{"compound": "pristine Si(001)(2×1)", "system": "band of the Ge-H stretch of GeH bonded to three Si (one mode per cell) at the reacting site after the step SiH2Cl2(g) → SiHCl2* + H* (at neighbouring atoms of two dimers in one row (bare Ge and bare Ge)), 2.4 nm² per periodic cell", "method": "rev-vdW-DF2", "remark": "the product may have lower forms", "harmonic wavenumber [cm⁻¹]": 1977}